DFT results

1. ScNiZn3 (Pm-3m), Zn_i (q = 0) center, 30-atom cell, from the pure elements: PET-OMat-S (machine-learned potential) energy of formation 1.09 eV
2. InGa4NAs4 (Cm), In_Ga (q = 0) center (site 1 of 4), 30-atom cell, from the pure elements: r2SCAN+D3(BJ) energy of formation 0.50 eV